Computed values

2H-tungsten disulfide, Cl on the S site paired with a S vacancy defect, 2H polytype, at the measured lattice, charge -1, atom: S with 3 W at 2.40 to 2.46 Å and 1 Cl at 3.10 Å, 3.1 Å from the defect by HSE06 ΔSCF on r2SCAN geometries (remark: such values missed their lab check, which had only other elements) → S 2p core-level shift (CLS) referenced to the ideal bulk crystal -0.68 eV
2H-MoS2 (space group P63/mmc), F on S's site next to interstitial H, 2H polytype, at the measured lattice, charge 0, atom: S with 3 Mo at 2.39 to 2.41 Å, 3.7 Å from the defect by HSE06 ΔSCF on r2SCAN geometries (remark: such values missed their lab check, which had only other elements) → S 2p core-level shift (CLS) referenced to the ideal bulk crystal -0.14 eV
4H-silicon carbide, S on the Si site, 4H polytype, charge -2, on the Si site with 4 C at 1.88 to 1.89 Å, atom: S with 3 C at 1.86 to 2.33 Å, part of the defect by HSE06 ΔSCF on r2SCAN geometries (remark: such values missed their lab check, which had only other elements) → S 2p core-level binding energy shift relative to substitutional S on the C site in charge state +2 -3.03 eV
wurtzite GaN (space group P63mc), S on N's site next to a vacancy of Ga, charge -2, atom: S with 3 Ga at 2.24 to 2.25 Å, part of the defect by PBEsol ΔSCF on r2SCAN geometries (remark: such values missed their lab check, which had only other elements) → S 2p core-level binding energy shift relative to substitutional S on the N site in charge state +1 -1.81 eV
quartz (silica) (space group P3221, #154), Mg on the Si site paired with S on the O site, charge 0, atom: S with 1 O at 1.74 Å and 1 Si at 2.16 Å, part of the defect by HSE06 ΔSCF on r2SCAN geometries (remark: such values missed their lab check, which had only other elements) → S 2p core-level binding energy shift relative to substitutional S on the O site in charge state 0 1.79 eV
baddeleyite-type hafnium oxide, N on the O site paired with S on the O site, charge +1, on the O site with 3 Hf at 2.04 to 2.14 Å, atom: S with 1 N at 1.72 Å and 5 Hf at 2.42 to 3.27 Å, part of the defect by r2SCAN ΔSCF (remark: such values missed their lab check, which had only other elements) → S 2p core-level binding energy shift relative to substitutional S on the O site in charge state 0 2.12 eV, S 2p initial-state CLS vs. S_O (q = 0) 2.11 eV, final-state screening term in ΔEB(S 2p) relative to S_O(q = 0) 0.01 eV
silicon (Si), C substitutional paired with a S substitutional, charge 0, atom: S with 3 Si at 2.30 to 2.31 Å, part of the defect by PBEsol ΔSCF on r2SCAN geometries (remark: such values missed their lab check, which had only other elements; one k-point can split like atoms by about 0.3 eV; less sure, as charge may have moved towards the hole) → S 2p core-level binding energy shift relative to substitutional S on the Si site in charge state 0 0.06 eV
zinc oxide (ZnO), F on the O site paired with S on the O site, charge +1, atom: S with 4 Zn at 2.22 to 2.25 Å, part of the defect by PBEsol ΔSCF on r2SCAN geometries (remark: such values missed their lab check, which had only other elements) → S 2p core-level binding energy shift relative to substitutional S on the O site in charge state 0 0.48 eV
single-layer MoS2 with an amorphous Al2O3 overlayer, S atom (bonded to 3 Mo at 2.39 Å; 1.6 Å into the monolayer MoS2 from the interface) in a stack by HSE06 ΔSCF on HSE06+D3(BJ) geometries (remark: atoms' shifts narrowly missed their lab check; one small model of the interface) → core-level S 2p binding-energy shift (relative to the mean line inside the monolayer MoS2) 0.01 eV
β-gallium oxide, S on the O site paired with a native Ga interstitial, charge +1, on the Ga site with 6 O at 1.94 to 2.08 Å and the O site with 3 Ga at 1.84 to 1.94 Å, atom: S with 4 Ga at 2.25 to 2.31 Å and 3 O at 2.85 to 2.90 Å, part of the defect by HSE06 ΔSCF on r2SCAN geometries (remark: such values missed their lab check, which had only other elements) → S 2p core-level binding energy shift relative to substitutional S on the O site in charge state 0 0.71 eV